B4CaNi4 (space group #86)
functional: r2SCAN
DOS at the Fermi level: 0.44 per eV per atom

Ag4Ga2Sr3 (space group #12)
functional: r2SCAN
DOS at the Fermi level: 0.56 per eV per atom

Ni6AlGe (space group P4/mmm)
functional: r2SCAN
DOS at the Fermi level: 0.66 per eV per atom

AgCa2Pd2 (space group #71)
functional: r2SCAN
DOS at the Fermi level: 0.30 per eV per atom

As2CuY (space group #129)
functional: r2SCAN
DOS at the Fermi level: 0.21 per eV per atom

AlCuSc2 (space group #123)
functional: r2SCAN
DOS at the Fermi level: 0.63 per eV per atom

Al3BaPt2 (space group #63)
functional: r2SCAN
DOS at the Fermi level: 0.34 per eV per atom

Ga3HfIr4Y2 (space group #115)
functional: r2SCAN
DOS at the Fermi level: 0.43 per eV per atom

Ag2Cu3Sr (space group #191)
functional: r2SCAN
DOS at the Fermi level: 0.39 per eV per atom

Pt4Sn4Sr3 (space group #217)
functional: r2SCAN
DOS at the Fermi level: 0.63 per eV per atom

Ba12NP6 (space group #148)
functional: r2SCAN+rVV10
DOS at the Fermi level: 0.39 per eV per atom

Ag4Au (space group #12)
functional: r2SCAN
DOS at the Fermi level: 0.25 per eV per atom